* ZrTiCl8 [P2]: HSE06 (remark: doubtful: it includes the strain energy of another functional's geometry) mixing energy relative to ZrCl$_4$ and TiCl$_4$ in the P2/c structure 1.645 meV atom⁻¹